formula & system & method & remark & Gibbs energy of the eighth transition state relative to the separated reactants (Si-N breaks, 25 °C) [kJ/mol] & Gibbs energy of the product complex relative to the separated reactants (25 °C) [kJ/mol] \\
\hline
H$_{2}$PO$_{4}$⁻-assisted hydrolysis of the Si–N bond in Si(NH$_{2}$)$_{2}$F-NHSiH$_{3}$ (a silicon nitride cluster model) in aqueous solution & 3 further explicit waters, etchant at 1 mol/L, associative path & ωB97M-V/C-PCM//B3LYP-D4 & this method missed its lab check & -9.8 & -52.5 \\